First-principles data

Q: What does r2SCAN meta-GGA give for WNb6Pd (I4/mmm)?
A: The phonon-induced electrical resistivity parallel to the basal plane at 300 K is 19.75 μΩ-cm, the phonon resistivity ρph parallel to c at T = 300 K is 32.56 μΩ-cm, the electron-phonon coupling strength λ is 0.497 and the conduction-electron mean free path at 300 K is 5.474 nm.

Q: What does DFT (PBEsol) give for tetragonal MoPt intermetallic (No. 129)?
A: The phonon-induced electrical resistivity parallel to the basal plane at 300 K is 8.349 μΩ-cm, the phonon resistivity ρph parallel to c at T = 300 K is 21.03 μΩ-cm, the electron-phonon coupling strength λ is 0.392 and the conduction-electron mean free path at 300 K is 9.619 nm.

Task: estimate the DFT (PBEsol) result for PtAu2Zn (P4mm) (on the lattice of NiAu2Zn).
Answer: phonon-induced electrical resistivity parallel to the basal plane at 300 K 4.109 μΩ-cm, phonon resistivity ρph parallel to c at T = 300 K 3.660 μΩ-cm, electron-phonon coupling strength λ 0.175 and conduction-electron mean free path at 300 K 28.83 nm

Task: estimate the r2SCAN meta-GGA result for HfNb2N3 (P-6m2).
Answer: phonon-induced electrical resistivity parallel to the basal plane at 300 K 37.08 μΩ-cm, phonon resistivity ρph parallel to c at T = 300 K 82.74 μΩ-cm, electron-phonon coupling strength λ 0.453 and conduction-electron mean free path at 300 K 5.843 nm